Calculated properties

At the rMS-RPBEl level, SrAg4Zn [P-6m2] ((0001) plane strained biaxially by +2%) shows an E_strain of 4.763 meV atom⁻¹ and a direction-averaged in-plane stress σip (positive for tension) of 1.938 GPa.